First-principles data

We ran r²SCAN on Li4SeO5 [C2/c] and found that its electron polaron coupling constant α is 2.53, its conduction-band polaron binding energy is 213 meV, its electron polaron effective mass is 1.3 m_e, its Fröhlich coupling constant α for holes is 4.70, its h⁺ polaron binding energy is 411 meV and its average ħω_LO is 81 meV. When SnHfO4 [Cmmm] is calculated with r²SCAN, the electron polaron coupling constant α is 1.47, the conduction-band polaron binding energy is 113 meV, the electron polaron effective mass is 0.48 m_e, the Fröhlich coupling constant α for holes is 3.25, the h⁺ polaron binding energy is 257 meV and the hole effective mass including the polaron correction is 3.6 m_e. We ran r²SCAN on PbLi10Si2O10 [C2/m] and found that its electron polaron coupling constant α is 5.34, its conduction-band polaron binding energy is 353 meV and its average ħω_LO is 59 meV. When HfBa4O6 [R-3c] is calculated with r²SCAN, the electron polaron coupling constant α is 6.07, the Fröhlich coupling constant α for holes is 3.97, the h⁺ polaron binding energy is 225 meV, the hole effective mass including the polaron correction is 4.1 m_e and the average ħω_LO is 54 meV.